AlN (space group P63mc), cleavage through a sheet of interstitial Ni in the (10-10) plane, wurtzite structure, 1.62 Ni per nm² or 1 per 4 primitive cells of the plane, neutral cell, cut between atomic planes 1.79 Å apart, with Al and N outermost on both sides, with Ni on the relaxed surface after cleaving
functional: r²SCAN
net Bader charge of nickel: -0.17 e
nearest Ni–N separation: 1.812 angstrom
height of nickel relative to the outermost substrate atom: 1.44 angstrom

clean NiSi(010) surface (indexed in Pnma with b as the shortest axis), surface Ni atom (bonded to 5 Si, and to I of the adsorbate; level with the adsorbate-free surface's top heavy atom) beside intact adsorbed SiI4, coverage 0.89 per nm²
functional: r2SCAN on r2SCAN+rVV10 geometries
remark: the thin slab distorts; the surface is metastable, as it has a lower form; partly dissociated, with a bond stretched by over 18%; at best metastable, as a reacted form is lower
ground-state Bader charge of Ni: -0.17 e
Bader charge on core-ionised Ni, counting the hole's positive charge: 0.14 e